B20 cobalt monosilicide(001) (film thickness 8.8 Å) was studied in DFT-PBEsol, where its work function φ equals 4.59 eV. When CoSi (P213) is measured, the work function is 4.87 eV (polycrystal).
The (001) surface of Pt2Ni3 (C2/m) (4.1 Å film) was studied in DFT-PBEsol, where its work function φ equals 5.05 eV.
Within DFT-PBEsol, the (001) surface of NiSbS (P213) (5.9 Å film) is found to have a work function φ of 4.61 eV.
Within DFT-PBE, W₂CoPtP₂(100) (Pmn2₁) (film thickness 4.0 Å) is found to have a work function φ of 4.97 eV.
Within DFT (LDA), AlCu(112̄0) (R3̄m) (film thickness 7.0 Å) is found to have a work function φ of 4.66 eV.
The (100) surface of LiIr3 (Imm2) (5.3 Å film) was studied in optB88-vdW, where its work function φ equals 4.17 eV.
CoAg(112̄0) (P6̄m2) (film thickness 9.3 Å) was studied in WC, where its work function φ equals 4.11 eV.
Within DFT-PBEsol, the (11-20) surface of SiSn (P63/mmc) (5.7 Å film) is found to have a work function φ of 4.47 eV.
Within revTPSS, substitutional Bi on the Sn site (next to 3 S and 3 Se) in a sheet of Sn₃S₂Se₄ (1/9 substitution) is found to have a work function φ of 6.07 eV.
Within RPBE, NaCl-type cerium monotelluride(001) (film thickness 6.2 Å) is found to have a work function φ of 3.08 eV.
A (101̄0)-oriented surface of TaN (tantalum mononitride) (P6₃/mmc) (film thickness 5.1 Å) was studied in AM05, where its work function φ equals 3.26 eV. Experimentally, TaN (phase not stated) has a work function of 4.3 eV (film, approximate, gate metal).
Li substituting for C in a sheet of C (2.08% Li) was studied in r2SCAN+rVV10 (remark: doubtful), where its work function φ equals 4.43 eV.